First-principles data

Calculations on trigonal CdMg5S5Se in P3m1, trigonal with DFT (PBEsol) yield a second-order elastic constant C13 of 39.38 GPa, a second-order elastic constant C33 of 88.95 GPa, a second-order elastic constant C44 of 14.96 GPa, an isotropic Poisson ratio (VRH) of 0.360, an isotropic aggregate V_P of 5.332 km s⁻¹ and a transverse wave speed c_T in a polycrystalline solid of 2.491 km s⁻¹.

Calculations on SrSbAsO6 in P312 with AFQMC yield an E_coh per atom of 4.678 eV/atom.